Calculated properties

MnNbP2 (P-3m1) | GGA-PBE | lattice parameter a 3.319 Å | length of lattice vector c 6.070 Å | ρ 6.016 g/cm3 | average nearest-neighbor distance 2.399 Å | shortest center-to-vertex distance in the Mn coordination polyhedron 2.350 Å | distance from manganese to the furthest atom in its first coordination sphere 2.350 Å
ordered Ba<sub>0.5</sub>Sr<sub>0.5</sub>TiO<sub>3</sub> (P4/mmm, #123) | r²SCAN | lattice parameter a 3.956 Å | length of lattice vector c 7.909 Å | ρ 5.589 g/cm3 | average nearest-neighbor distance 2.130 Å